Computed values

When a C atom (in CH3O3S; bonded to 3 H and S) of the adsorbed product of the step OH* + MeSO3H → O3SMe* + H2O on hydroxyl-terminated α-Al<sub>2</sub>O<sub>3</sub>(0001) at a bridging OH coverage of 15.3 nm⁻² (areal coverage of 0.73 per square nanometer) is calculated with PBEsol ΔSCF on r2SCAN+rVV10 geometries (remark: its lab check passed, but had no case like this; the product may have lower forms), the core-level C 1s binding energy (from the vacuum level of the adsorbate-free surface, calibrated to one measured line) is 289.76 eV.